Computed values

With DFT-PBE, we obtain for PdNiCs2F6 (space group Fm-3m) an atomic volume of 16 A^3/atom. Calculations on V4TcAs4 (space group I4/m) with DFT-r2SCAN yield an atomic volume of 16 A^3/atom. With r²SCAN+rVV10, we obtain for SrCu2Sb2 (space group P4/nmm) an atomic volume of 22 A^3/atom. With r²SCAN+U, we obtain for PtCoBa2O6 (space group Amm2) an atomic volume of 14 A^3/atom.